Computed values

Li3TlHg2Te4 in P-3m1; HSE06 hybrid DFT; theoretical Eg (direct): 0.61 eV
potassium lead chloride (K2PbCl6) in Fm-3m; HSE06 hybrid DFT; theoretical Eg (direct): 2.22 eV